Crystal & Space group & Functional & Result \\
\hline
CsBF$_4$ & Pnma, #62 & DFT-r2SCAN & electron mass parallel to the b-axis 0.53 m₀; c-axis electron effective mass 0.56 m₀; m$_e$*[100] 0.58 m₀ \\
Ba$_3$Yb$_2$O$_5$Te & P4/mmm, #123 & DFT-r2SCAN & electron eff. mass (ab plane) 9.6 m₀ \\
Ba$_4$CaZr$_5$O$_{15}$ & P4/m, #83 & DFT-r2SCAN & electron eff. mass (ab plane) 0.56 m₀; c-axis electron effective mass 0.58 m₀ \\
Ba$_3$Sn$_2$MoO$_9$ & C2/m, #12 & r2SCAN+U & electron mass parallel to the b-axis 1.1 m₀; electron effective mass m$_e$* at 18° from the (001) normal 43 m₀ \\
Ca$_2$AsH & P4/nmm, #129 & DFT-r2SCAN & electron eff. mass (ab plane) 0.71 m₀; c-axis electron effective mass 0.47 m₀ \\
Ba2SrSi6O12N2 & P-3 & DFT-r2SCAN & electron eff. mass (ab plane) 0.51 m₀; c-axis electron effective mass 0.49 m₀ \\
NH$_4$CoPO$_4$·H$_2$O & Pnma, #62 & r2SCAN+U+rVV10 & electron mass parallel to the b-axis 11 m₀ \\
CsKPo & P4/nmm, #129 & r2SCAN+rVV10 & electron eff. mass (ab plane) 0.25 m₀; c-axis electron effective mass 0.23 m₀ \\
Zn$_2$GeSiN$_4$ & P2$_1$, #4 & DFT-r2SCAN & electron mass parallel to the b-axis 0.27 m₀; electron effective mass m$_e$* at 20° from the (001) normal 0.28 m₀; m$_e$* (20° from [100]) 0.28 m₀ \\
Rb$_3$La$_2$BiSe$_6$ & C2/m, #12 & r2SCAN+rVV10 & electron effective mass m$_e$* at 2° from the (001) normal 0.70 m₀; m$_e$* perpendicular to that axis 1.1 m₀ \\
Ba(OH)$_2$·3H$_2$O & Pnma, #62 & r2SCAN+rVV10 & electron mass parallel to the b-axis 0.46 m₀; m$_e$*[100] 0.46 m₀; c-axis electron effective mass 0.47 m₀ \\
Pb$_2$MnSnBr$_8$ & P2/m, #10 & r2SCAN+U+rVV10 & effective electron mass at 7° to the [10$\bar{1}$] direction 0.67 m₀; electron mass parallel to the b-axis 0.98 m₀; effective electron mass at 11° to the [101] direction 3.3 m₀ \\